Calculated properties

(101) face of alpha-cristobalite SiO₂ carrying 4.9 hydroxyls per square nanometre as single silanols, C atom (in C12H29HfO4; bonded to H, O and 2 C; C-O 1.46 Å, C-C 1.51 to 1.52 Å) of reacted Hf(OiPr)4 (turned into C12H29HfO4 (with H from the slab, on O)), 0.61 nm⁻² coverage by HSE06 ΔSCF on r2SCAN+rVV10 geometries (remark: not checked against measurements; other products may be lower) -> core-level C 1s binding-energy shift (relative to C bonded to H, O and 2 C in gaseous Hf(OiPr)4) 0.30 eV